MgSn5Te6 in C2/m was studied in DFT-PBEsol, where its K0 equals 47 GPa.
Within SevenNet-l3i5 (machine-learned potential), rhombohedral RbOsF6 in R-3m is found to have a K0 of 20 GPa.
Within PET-MAD-S 1.6+D3(BJ) (machine-learned potential), monoclinic AuCuGa2Te3Se in Cm is found to have a K0 of 58 GPa.
Within rVV10, trigonal SiGeS2Se2 in P-3m1 is found to have a K0 of 39 GPa.
Sc4S4TeSe in C2/m was studied in DFT-PBEsol, where its K0 equals 56 GPa.
Within DFT-PBEsol, rhombohedral KSbTe2 in R3m is found to have a K0 of 29 GPa.
trigonal Pb3GeSn2 in P3m1 was studied in PET-OMat-S (machine-learned potential), where its K0 equals 31 GPa.
Within PET-OMat-S (machine-learned potential), triclinic Zn9AlGa2 in P-1 (remark: doubtful: it relaxed to a cell whose proportions differ from the given one's by over 8%) is found to have a K0 of 47 GPa.